Calculated properties

| Formula | Symmetry | Method | Formation energy from the elements [eV atom⁻¹] |
|---|---|---|---|
| Mg$_6$LaHf | P4/mmm | TPSS | 0.1 |
| LaPdPb$_2$Si | I4mm | r²SCAN+rVV10+SOC | -0.5 |